First-principles data

r2SCAN meta-GGA predicts that Ag1 Se1 Te1 Y1 (space group Cmm2, orthorhombic) has an average distance from Te to its 5 nearest neighbors of 2.970 Å.